Calculated properties

Q: What does r²SCAN give for HfPdNiAl (P-3m1)?
A: The volume is 15.5 Å^3/atom.